r2SCAN meta-GGA predicts that Nb₂Rh₃Ir₃ (Pmmm) has a mean Bader basin volume (Nb) of 11.4 Å³, a mean Bader basin volume (Rh) of 14.7 Å³ and a mean Bader basin volume (Ir) of 16.8 Å³.
r2SCAN meta-GGA gives Cs₅RbBi₂ (P6̄m2) a r2SCAN gap without the coupling of 0.16 eV.
r2SCAN meta-GGA gives MgIr₂Ga₃ (Cmmm) a width of hyperbolic range of 0.00 eV and a mean interband ε2 from 800 to 2500 nm of 14.
r2SCAN meta-GGA gives ErMoB₃ (P2₁/m) an interband ε2 (3 eV) of 12 and an interband ε2 (5 eV) of 9.2.
r2SCAN meta-GGA gives Ba₂IrO₄ (I4/mmm) a plasma frequency of 2.49 eV, a rms Fermi velocity of 3.11 ×10⁵ m/s, a resistivity times mean free path of 26.6 ×10⁻¹⁶ Ω m², a lowest plasma frequency of 0.26 eV, a highest plasma frequency of 3.05 eV and a resistivity times mean free path along best axis of 17.8 ×10⁻¹⁶ Ω m².
r2SCAN meta-GGA gives Zr₆GaSn (Pm3̄) a site moments (Zr) of 0.11 μB.
r2SCAN meta-GGA gives Li₃HoSb₂ (P3̄m1) a field gradient Vzz (Sb) of 0.53 ×10²¹ V/m², a field gradient's asymmetry (Sb) of 0.00, a quadrupole coupling size (Sb) of 6.98 MHz and a highest NQR line (Sb) of 2.09 MHz.
r²SCAN+rVV10 gives Cu₃HfTe₄ (P4̄3m) a bulk modulus of 37 GPa.